First-principles data

With r²SCAN, we obtain for the (100) surface of Cs2WO4 (Pnma) (ending in Cs over 3 O, W and CsO, from the bulk band edges) an ionization energy of 6.46 eV. Calculations on the (101) surface of Cs2MgCl4 (Pnma) (ending in 2 Cl over Cs and Cl, from the bulk band edges) with r2SCAN+rVV10 yield an ionization energy of 7.11 eV. With HSE06, we obtain for an AgCrHfS4(101) slab (No. 74) (outermost layer half a layer of Cr, subsurface Ag, from the bulk band edges) an ionization energy of 5.25 eV. With HSE06, we obtain for a Ba4SrF10(120) slab (No. 87) (outermost layer Ba4SrF10, subsurface Ba4SrF10, from the bulk band edges) an ionization energy of 8.20 eV. Calculations on the (001) surface of MgGeSb2 (I-42d) (ending in half a plane of Sb over MgGe, from the bulk band edges) with r2SCAN+rVV10 yield an ionization energy of 4.87 eV. Calculations on a CaLa2PtO6(10-1) slab (No. 14) (outermost layer O, subsurface O, O and La, from the bulk band edges) with r²SCAN yield an ionization energy of 4.75 eV. Calculations on a Sr4BiAsO(110) slab (No. 107) (outermost layer half a layer of Sr, subsurface Sr2BiAsO, from the bulk band edges) with HSE06 yield an ionization energy of 2.53 eV. Calculations on a BaMn2Bi2(001) slab (No. 139) (outermost layer half a layer of Ba, subsurface Bi, from the bulk band edges) with HSE06 yield an ionization energy of 1.94 eV. Calculations on a Rb2CoCl4(001) slab (No. 62) (outermost layer Rb, subsurface 2 Cl, pattern: 2 of 2 that end so, from the bulk band edges) with r2SCAN+U+rVV10 yield an ionization energy of 6.15 eV. Calculations on an AgInTeS(101) slab (No. 24) (outermost layer Ag, subsurface S, from the bulk band edges) with r2SCAN+rVV10 yield an ionization energy of 5.59 eV. With r2SCAN+rVV10, we obtain for a Mg3ZnTe4(210) slab (No. 215) (outermost layer Te, subsurface 2 Mg, from the bulk band edges) an ionization energy of 6.07 eV. With r2SCAN+rVV10, we obtain for the (010) surface of Zn3TeSe2 (Cc) (ending in ZnTeSe over Zn, from the bulk band edges) an ionization energy of 5.70 eV. With r²SCAN, we obtain for the (100) surface of ThPtSn (F-43m) (ending in ThSn over Pt, from the bulk band edges) an ionization energy of 3.85 eV. Calculations on an Ag2Al2Se3S(20-1) slab (No. 5) (outermost layer Se, subsurface Al, from the bulk band edges) with r²SCAN yield an ionization energy of 6.16 eV. Calculations on the (100) surface of InP4N7 (Pmn21) (ending in P over N, from the bulk band edges) with HSE06 yield an ionization energy of 6.83 eV. With HSE06, we obtain for the (001) surface of Ga4GeSb2Te (I-42m) (ending in half a plane of Ga over 2 Sb, from the bulk band edges) an ionization energy of 4.61 eV. With HSE06, we obtain for a Gd3Y13O24(110) slab (No. 5) (outermost layer Y, subsurface GdY2O6, from the bulk band edges) an ionization energy of 5.69 eV. Calculations on a Sr4PdO6(11-20) slab (No. 167) (outermost layer 2 Sr, subsurface 2 O, from the bulk band edges) with HSE06 yield an ionization energy of 4.47 eV. Calculations on an InSbS4(010) slab (No. 74) (outermost layer half a layer of SbS2, subsurface S, from the bulk band edges) with r²SCAN yield an ionization energy of 6.63 eV. Calculations on a Zn5TeSe4(100) slab (No. 119) (outermost layer Zn5TeSe4, subsurface Zn5TeSe4, from the bulk band edges) with HSE06 yield an ionization energy of 5.89 eV. Calculations on the (100) surface of TlTaS3 (Pnma) (ending in Tl (out of TlS) over S, half a plane of S, Ta, TlS, S (out of TlS) and Ta, from the bulk band edges) with r²SCAN yield an ionization energy of 4.52 eV. With HSE06, we obtain for an YInO3(001) slab (No. 62) (outermost layer O, subsurface 2 O and Y, from the bulk band edges) an ionization energy of 6.35 eV. Calculations on a Bi4Nb2O11(001) slab (No. 2) (outermost layer half a layer of O, subsurface O, from the bulk band edges) with HSE06 yield an ionization energy of 7.23 eV. With r²SCAN, we obtain for an AgHgPS4(10-1) slab (No. 7) (outermost layer half a layer of S, subsurface S and AgHgP, from the bulk band edges) an ionization energy of 6.67 eV.